MgPd₂Au₅ (Pbam); DFT (r2SCAN); absorption of a small sphere in water (400 to 700 nm): 22 μm²/μm³; absorption of a small sphere in water (700 to 1350 nm): 4.0 μm²/μm³
Nb₉Mo₇ (Pm3̄m); DFT (r2SCAN); absorption of a small sphere in water (400 to 700 nm): 11 μm²/μm³; absorption of a small sphere in water (700 to 1350 nm): 3.8 μm²/μm³
Zr₃Pd₂N (Cmmm); DFT (r2SCAN); absorption of a small sphere in water (400 to 700 nm): 16 μm²/μm³; absorption of a small sphere in water (700 to 1350 nm): 5.5 μm²/μm³
Sn₄AsTe₂Se (P2/m); r²SCAN+rVV10; absorption of a small sphere in water (400 to 700 nm): 8.3 μm²/μm³; absorption of a small sphere in water (700 to 1350 nm): 1.7 μm²/μm³